Simulation summary

## SnSi9 (I-4), same cell size and shape as GeSi9
r²SCAN results
lowest optical phonon at the zone centre (negative if imaginary): 130.1 cm⁻¹